When Cs2RbFe(CN)6 (P21/c, #14) is calculated with r²SCAN, the number of 2p electrons per carbon atom in filled states is 2.5, the carbon 2p band centre (filled states only, valence band top at zero) is -3.38 eV, the number of 2p electrons per nitrogen atom in filled states is 3.7 and the nitrogen 2p band centre (filled states only, valence band top at zero) is -2.70 eV.
We ran r²SCAN on Sc7Sn3 (Immm, #71) and found that its average net Bader charge per Sc atom is 1.02 e and its average net Bader charge per Sn atom is -2.34 e.
We ran r²SCAN on PaCrAl (C2/m, #12) and found that its electronic density of states at the Fermi level N(EF) is 0.84 per eV per atom.
We ran r²SCAN on RhPd2In3 (P4/mmm, #123) and found that its electronic density of states at the Fermi level N(EF) is 0.42 per eV per atom.
We ran r²SCAN+rVV10 on (C6H8N2)(C6I2F4) (P-1, #2) and found that its pressure coefficient of the band gap dE_g/dP is -129 meV/GPa, its calculated dE_g/d ln V is 1.59 eV, its calculated slope of the minimum direct gap vs. ln(V/V0) is 1.53 eV and its inverse volume compressibility is 12.4 GPa.
We ran r²SCAN on SrRhZn (P4/nmm, #129) and found that its EFG Vzz (Zn) is 5.08 ×10²¹ V/m², its asymmetry parameter of the electric field gradient at Zn is 0.00, its Zn quadrupolar coupling constant CQ (absolute value) is 15.0 MHz and its highest-frequency Zn NQR line is 4.49 MHz.
We ran r²SCAN on Hf5MnZn4 (P4/mmm) and found that its partial DOS of Hf 5d states at EF per eV and Hf atom is 0.46, its partial DOS of Mn 3d states at EF per eV and Mn atom is 0.28 and its partial DOS of Zn 3d states at EF per eV and Zn atom is 0.009.
When Ac4O2Se3F2 (P-3m1, #164) is calculated with r²SCAN, the calculated direct gap Eg,dir with spin-orbit coupling included is 2.67 eV.